Computed values

Formula & Symmetry & Functional & Result \\
\hline
CaO$_2$ (calcium dioxide) & #33 & DFT (r2SCAN) & Ca rms displacement from equilibrium along a, ⟨u_a²⟩^(1/2), at 298 K 0.074 Å; root mean square displacement (RMSD) of Ca along the crystallographic b axis at 298 K 0.076 Å; rms vibrational amplitude of calcium in the c direction at 298 K 0.083 Å; O rms displacement from equilibrium along a, ⟨u_a²⟩^(1/2), at 298 K 0.091 Å; root mean square displacement (RMSD) of O along the crystallographic b axis at 298 K 0.089 Å; rms vibrational amplitude of oxygen in the c direction at 298 K 0.088 Å \\
Mg2Sn3O8 & C2/m & DFT (r2SCAN) & O rms displacement from equilibrium along a, ⟨u_a²⟩^(1/2), at 298 K 0.081 Å; root mean square displacement (RMSD) of O along the crystallographic b axis at 298 K 0.075 Å; rms vibrational amplitude of oxygen in the c direction at 298 K 0.075 Å \\
Cu$_3$O$_6$V & #36 & DFT (r2SCAN) & Cu rms displacement from equilibrium along a, ⟨u_a²⟩^(1/2), at 298 K 0.074 Å; root mean square displacement (RMSD) of Cu along the crystallographic b axis at 298 K 0.131 Å; rms vibrational amplitude of copper in the c direction at 298 K 0.109 Å; V rms displacement from equilibrium along a, ⟨u_a²⟩^(1/2), at 298 K 0.083 Å; root mean square displacement (RMSD) of V along the crystallographic b axis at 298 K 0.089 Å; rms vibrational amplitude of vanadium in the c direction at 298 K 0.082 Å \\
double perovskite O$_6$RuSr$_2$Tm & - & DFT (r2SCAN) & Sr rms displacement from equilibrium along a, ⟨u_a²⟩^(1/2), at 298 K 0.085 Å; root mean square displacement (RMSD) of Sr along the crystallographic b axis at 298 K 0.090 Å; rms vibrational amplitude of strontium in the c direction at 298 K 0.086 Å; Tm rms displacement from equilibrium along a, ⟨u_a²⟩^(1/2), at 298 K 0.059 Å; root mean square displacement (RMSD) of Tm along the crystallographic b axis at 298 K 0.059 Å; rms vibrational amplitude of thulium in the c direction at 298 K 0.060 Å \\